DFT results

[r2SCAN+D3(BJ)] TiSn₃S₆Te₂ in #156, -4.5% strain along [11-20], no Poisson relaxation: frequency of the lowest Γ-point optical mode (negative values denote imaginary frequencies) = 16.10 cm⁻¹
[HSE] CdAs2 in I4122, -1.5% uniaxial strain along [110]: frequency of the lowest Γ-point optical mode (negative values denote imaginary frequencies) = 52.90 cm⁻¹
[GFN1-xTB (tight binding)] 3R-MoS₂ (remark: doubtful: it relaxed to a cell whose proportions differ from the given one's by over 8%): calculated lowest direct bandgap = 1.379 eV
[r2SCAN+rVV10] Ag₂WSe₄ in #121: hole effective mass mh* harmonically averaged over directions = 0.689 m0